First-principles data

We ran DFT-r2SCAN on a neutral Cd vacancy (site 4 of 4) in Cd7Se5Te2 (I-4m2) (28-atom cell) and found that its mean outward NN displacement Δr around the defect is -0.420 Å and its largest atomic shift in the host crystal is 1.197 Å.
When a neutral Ca vacancy (13-fold site) in Ca2LaCu (P4mm) (32-atom cell) is calculated with DFT-PBEsol, the mean outward NN displacement Δr around the defect is -0.043 Å and the largest atomic shift in the host crystal is 1.063 Å.
We ran DFT-r2SCAN on a neutral palladium antisite on the tantalum site in TaPd₅Al (P4/mmm, No. 123) (28-atom supercell) and found that its mean outward NN displacement Δr around the defect is 0.021 Å and its largest atomic shift in the host crystal is 0.056 Å.
We ran DFT-r2SCAN on a neutral rhodium antisite on the titanium site in HfTiRh₆ (P4/mmm, No. 123) (32-atom supercell) and found that its mean outward NN displacement Δr around the defect is -0.020 Å and its largest atomic shift in the host crystal is 0.035 Å.
When a neutral missing germanium atom (site 10 of 12) in SnGe₆Si (Cm, No. 8) (48-atom supercell) is calculated with DFT-r2SCAN, the mean outward NN displacement Δr around the defect is -0.427 Å and the largest atomic shift in the host crystal is 0.494 Å.
We ran DFT-r2SCAN on a neutral Na-on-Au antisite in NaAu3TiTe4 (P-43m) (36-atom cell) and found that its mean outward NN displacement Δr around the defect is 0.182 Å and its largest atomic shift in the host crystal is 0.271 Å.
When a neutral bismuth antisite on the zirconium site in ZrPd₆Bi (P4/mmm, No. 123) (32-atom supercell) is calculated with DFT-r2SCAN, the mean outward NN displacement Δr around the defect is 0.062 Å and the largest atomic shift in the host crystal is 0.069 Å.
When a neutral silver antisite on the tellurium site in Rb₂Ag₂SeTe (P6̄m2, No. 187) (24-atom supercell) is calculated with DFT-r2SCAN, the mean outward NN displacement Δr around the defect is -0.008 Å and the largest atomic shift in the host crystal is 0.024 Å.
When a neutral tantalum antisite on the aluminum site (next to 8 Al and 4 Ta) in TiTaRuAl₅ (P4/mmm, No. 123) (32-atom supercell) is calculated with DFT-r2SCAN, the mean outward NN displacement Δr around the defect is 0.024 Å and the largest atomic shift in the host crystal is 0.076 Å.
When a neutral missing rubidium atom in RbHS (rubidium hydrogen sulfide) (R3m, No. 160) (36-atom supercell) is calculated with DFT-PBEsol, the mean outward NN displacement Δr around the defect is -0.585 Å and the largest atomic shift in the host crystal is 0.677 Å.
We ran DFT-r2SCAN on a neutral lanthanum antisite on the copper site (9-fold site) in MgLaCu (P6̄2m, No. 189) (27-atom supercell) and found that its mean outward NN displacement Δr around the defect is 0.128 Å and its largest atomic shift in the host crystal is 0.232 Å.
When a neutral missing gold atom (site 1 of 7) in Au₁₄CuGe (Amm2, No. 38) (32-atom supercell) is calculated with DFT-r2SCAN, the mean outward NN displacement Δr around the defect is -0.063 Å and the largest atomic shift in the host crystal is 0.128 Å.
We ran DFT-r2SCAN on a neutral missing tin atom in TaFe₂Sn (Fm3̄m, No. 225) (32-atom supercell) (remark: not the ground state) and found that its mean outward NN displacement Δr around the defect is -0.414 Å and its largest atomic shift in the host crystal is 0.414 Å.
When a neutral missing selenium atom (site 4 of 6) in Pt₄SSe₆Te (Cm, No. 8) (24-atom supercell) is calculated with r2SCAN+rVV10, the mean outward NN displacement Δr around the defect is 0.035 Å and the largest atomic shift in the host crystal is 0.075 Å.
We ran DFT-r2SCAN on a neutral missing palladium atom (11-fold site) in Pd₅AuIn₃ (P6₃/mcm, No. 193) (36-atom supercell) and found that its mean outward NN displacement Δr around the defect is -0.071 Å and its largest atomic shift in the host crystal is 0.308 Å.
We ran DFT-r2SCAN on a neutral missing antimony atom (site 1 of 6) in InGa₅Sb₆ (P3m1, No. 156) (36-atom supercell) and found that its mean outward NN displacement Δr around the defect is -0.403 Å and its largest atomic shift in the host crystal is 0.501 Å.